Calculated properties

CsAg₂I₃ (cesium silver iodide) [Cmcm] by DFT (PBEsol) -> electron band mass 0.26 m_e
Sc₂Al₂SiO₈ [C2/m] by r2SCAN meta-GGA (remark: doubtful) -> electron band mass 2.07 m_e
WMoSe₄ (tungsten molybdenum selenide) [Pmma], free-standing 2D crystal, 2-layer slab by r2SCAN+rVV10 (remark: doubtful) -> electron band mass 0.68 m_e
CsK₃Ag₂SbBi [Pm] by DFT-LDA -> electron band mass 0.19 m_e
Ga₄ScAl₃P₈ (gallium scandium aluminum phosphide) [Fmm2] by SCAN -> electron band mass 0.43 m_e
GeSnSi₄N₈ [Pm] by DFT (PBE) -> electron band mass 0.41 m_e
NaLiCO3 [C2/m] by DFT (PBEsol) -> electron band mass 0.70 m_e
Cs3P2Br7Cl2 [Cm] by DFT (PBEsol) (remark: doubtful) -> electron band mass 0.39 m_e
Ca₂Ti₂O₅S [Amm2] by r2SCAN+rVV10 -> electron band mass 0.91 m_e
Cd2As3P [C2] by r2SCAN meta-GGA -> electron band mass 0.25 m_e
Sn₂PtS₃Se₃ [Cm], free-standing 2D crystal, 1 monolayer by rVV10 (remark: doubtful) -> electron band mass 0.98 m_e
In2SeS [R3m], sheet, 2 layers by DFT-LDA -> electron band mass 0.17 m_e
2H-stannic sulfide [P-3m1], free-standing 2D crystal, 2-layer slab by PBE+D3(BJ) -> electron band mass 0.39 m_e
Pb₄SnTe₂S₃ [C2/m] by DFT (PBEsol) (remark: doubtful: the gap is so narrow that the bands may be inverted) -> electron band mass 0.11 m_e
Rb₂Au₂I₃Cl₃ [P1] by DFT (PBEsol) -> electron band mass 0.15 m_e
Cu₃In₂AlO₆ (copper indium aluminum oxide) [C2/m] by DFT (PBEsol) -> electron band mass 0.53 m_e
LaScTaNbO8 [Cm] by DFT (PBEsol) -> electron band mass 1.69 m_e
BaSr₄O₅ (barium strontium oxide) [Immm] by DFT (PBE) (remark: doubtful) -> electron band mass 0.50 m_e
CsRbLi₄I₆ (cesium rubidium lithium iodide) [C2/m] by r2SCAN meta-GGA -> electron band mass 0.33 m_e
HfZr3Si2N8 [Pm] by DFT (PBEsol) -> electron band mass 0.51 m_e
Ga₆TeSe₅ [Cm] by GLLB-SC -> electron band mass 0.15 m_e
CsRb3Li2In2Cl12 [R3m] by DFT (PBEsol) -> electron band mass 0.68 m_e
AlInGa₂P₃As [Pm] by DFT (PBEsol) (remark: doubtful) -> electron band mass 0.22 m_e
SnGeO₄ [Pc] by r2SCAN meta-GGA -> electron band mass 0.47 m_e